DFT results

| formula | space group | system | theory | remark | result |
|---|---|---|---|---|---|
| damiaoite (PtIn2) | - | r2SCAN-relaxed structure | r²SCAN + Boltzmann transport with a constant mean free path | this method missed its lab check | ordinary weak-field Hall coefficient at 295 K (negative if electron-like) 0.646 ×10⁻¹⁰ m³/C |
| Ca2Cu2Ga | Immm | r2SCAN-relaxed structure, a < b < c | LAK + Boltzmann transport with a constant mean free path | the same calculation in r2SCAN missed its lab check; the mean Hall coefficient's sign depends on the scattering that is assumed; so anisotropic that a polycrystal's value can lie far from the mean | ordinary weak-field Hall coefficient at 295 K (negative if electron-like) (field along a) -2.86 ×10⁻¹⁰ m³/C; ordinary weak-field Hall coefficient at 295 K (negative if electron-like) (field along b) 2.64 ×10⁻¹⁰ m³/C; ordinary weak-field Hall coefficient at 295 K (negative if electron-like) (field along c) 3.56 ×10⁻¹⁰ m³/C; ordinary weak-field Hall coefficient at 295 K (negative if electron-like) (averaged over directions) 1.11 ×10⁻¹⁰ m³/C |
| Li2RhIn | F-43m | r2SCAN-relaxed structure | LAK + Boltzmann transport with a constant mean free path | the same calculation in r2SCAN missed its lab check; the mean Hall coefficient's sign depends on the scattering that is assumed | ordinary weak-field Hall coefficient at 295 K (negative if electron-like) -0.333 ×10⁻¹⁰ m³/C |
| TiSnSb | Fddd | r2SCAN-relaxed structure, a < b < c | r²SCAN + SOC + Boltzmann transport with a constant mean free path | the same calculation in r2SCAN missed its lab check; the mean Hall coefficient's sign depends on the scattering that is assumed | ordinary weak-field Hall coefficient at 295 K (negative if electron-like) (field along a) 4.96 ×10⁻¹⁰ m³/C; ordinary weak-field Hall coefficient at 295 K (negative if electron-like) (field along b) -2.35 ×10⁻¹⁰ m³/C; ordinary weak-field Hall coefficient at 295 K (negative if electron-like) (field along c) 1.75 ×10⁻¹⁰ m³/C; ordinary weak-field Hall coefficient at 295 K (negative if electron-like) (averaged over directions) 1.46 ×10⁻¹⁰ m³/C |
| CaPd2Si2 | I4/mmm | r2SCAN-relaxed structure | r²SCAN + SOC + Boltzmann transport with a constant mean free path | the same calculation in r2SCAN missed its lab check; a component's sign depends on the scattering that is assumed | ordinary weak-field Hall coefficient at 295 K (negative if electron-like) (field along a) 0.430 ×10⁻¹⁰ m³/C; ordinary weak-field Hall coefficient at 295 K (negative if electron-like) (field along c) 0.534 ×10⁻¹⁰ m³/C; ordinary weak-field Hall coefficient at 295 K (negative if electron-like) (averaged over directions) 0.465 ×10⁻¹⁰ m³/C |
| bcc Ba | - | - | RPBE + Boltzmann transport with electron-phonon scattering | the same calculation in r2SCAN missed its lab check on Hall coefficients for a constant mean free path; the structure isn't fully relaxed | ordinary weak-field Hall coefficient at 295 K (negative if electron-like) 17.9 ×10⁻¹⁰ m³/C; phonon-limited Hall mobility at 295 K 63 cm²/(V s) |
| BaPd2P4 | I4/mmm | r2SCAN-relaxed structure | LAK + Boltzmann transport with a constant relaxation time | the same calculation in r2SCAN missed its lab check on Hall coefficients for a constant mean free path | ordinary weak-field Hall coefficient at 295 K (negative if electron-like) (field along a) 4.33 ×10⁻¹⁰ m³/C; ordinary weak-field Hall coefficient at 295 K (negative if electron-like) (field along c) 19.6 ×10⁻¹⁰ m³/C; ordinary weak-field Hall coefficient at 295 K (negative if electron-like) (averaged over directions) 9.41 ×10⁻¹⁰ m³/C |
| YCuSi | P63/mmc | r2SCAN-relaxed structure | LAK + Boltzmann transport with a constant mean free path | the same calculation in r2SCAN missed its lab check; the mean Hall coefficient's sign depends on the scattering that is assumed | ordinary weak-field Hall coefficient at 295 K (negative if electron-like) (field along a) -5.92 ×10⁻¹⁰ m³/C; ordinary weak-field Hall coefficient at 295 K (negative if electron-like) (field along c) -7.30 ×10⁻¹⁰ m³/C; ordinary weak-field Hall coefficient at 295 K (negative if electron-like) (averaged over directions) -6.38 ×10⁻¹⁰ m³/C |
| SrZn2 | Imma | r2SCAN structure, axes a < c < b | r²SCAN + SOC + Boltzmann transport with a constant mean free path | the same calculation in r2SCAN missed its lab check; a component's sign depends on the scattering that is assumed | ordinary weak-field Hall coefficient at 295 K (negative if electron-like) (field along a) -2.29 ×10⁻¹⁰ m³/C; ordinary weak-field Hall coefficient at 295 K (negative if electron-like) (field along b) -0.497 ×10⁻¹⁰ m³/C; ordinary weak-field Hall coefficient at 295 K (negative if electron-like) (field along c) 2.52 ×10⁻¹⁰ m³/C; ordinary weak-field Hall coefficient at 295 K (negative if electron-like) (averaged over directions) -0.089 ×10⁻¹⁰ m³/C |
| B2 ScRh | Pm-3m | - | RPBE + Boltzmann transport with electron-phonon scattering | the same calculation in r2SCAN missed its lab check on Hall coefficients for a constant mean free path; may not be converged | ordinary weak-field Hall coefficient at 295 K (negative if electron-like) 1.53 ×10⁻¹⁰ m³/C; phonon-limited Hall mobility at 295 K 41 cm²/(V s) |
| L10 AgSbTe2 | - | r2SCAN-relaxed structure | PBEsol + Boltzmann transport with a constant mean free path | the same calculation in r2SCAN missed its lab check; without dispersion, so weakly bound layers or chains may lie too far apart; the lattice has imaginary phonons at 295 K in one or more functionals; the mean Hall coefficient's sign depends on the scattering that is assumed; may not be converged | ordinary weak-field Hall coefficient at 295 K (negative if electron-like) (field along a) 2.53 ×10⁻¹⁰ m³/C; ordinary weak-field Hall coefficient at 295 K (negative if electron-like) (field along c) 0.497 ×10⁻¹⁰ m³/C; ordinary weak-field Hall coefficient at 295 K (negative if electron-like) (averaged over directions) 1.85 ×10⁻¹⁰ m³/C |
| B19 WIr | - | r2SCAN-optimized geometry with lattice parameters b < a < c | r²SCAN + SOC + Boltzmann transport with a constant mean free path | the same calculation in r2SCAN missed its lab check | ordinary weak-field Hall coefficient at 295 K (negative if electron-like) (field along a) 1.69 ×10⁻¹⁰ m³/C; ordinary weak-field Hall coefficient at 295 K (negative if electron-like) (field along b) 1.85 ×10⁻¹⁰ m³/C; ordinary weak-field Hall coefficient at 295 K (negative if electron-like) (field along c) 0.572 ×10⁻¹⁰ m³/C; ordinary weak-field Hall coefficient at 295 K (negative if electron-like) (averaged over directions) 1.37 ×10⁻¹⁰ m³/C |